DFT results

## monoclinic HfO2 [P21/c], interstitial Ni, charge +1, spin 1/2, about Ci symmetry
PBEsol on HSE06 geometries results
net spin on all the Hf atoms: -0.01 electrons
net spin on all the Ni atoms: 0.80 electrons
net spin on all the O atoms: 0.22 electrons